First-principles data

* ScRhCoGe (scandium rhodium cobalt germanide) (F4̄3m), under 15 GPa: LDA electronic DOS in a window of about ±0.2 eV centered on the Fermi energy 0.713 states/eV per atom, average electron speed at the Fermi level 2.900 10⁵ m/s, spin polarisation near the Fermi level 14.16 %, maximum site-projected spin moment 0.490 Bohr magnetons
* LiTi₃O₆ (lithium titanium oxide) (Cm): MACE-MPA-0 (machine-learned potential) atomic volume 10.6 Å3/atom
* Ga₇As₃Bi₄ (R3m): r2SCAN electronic DOS in a window of about ±0.4 eV centered on the Fermi energy 0.078 states/eV per atom
* ZrMn₂Zn₃ intermetallic (P4/mmm), -3% biaxial strain in (001), no Poisson relaxation: N12 electronic DOS in a window of about ±0.4 eV centered on the Fermi energy 0.788 states/eV per atom, maximum site-projected spin moment 2.844 Bohr magnetons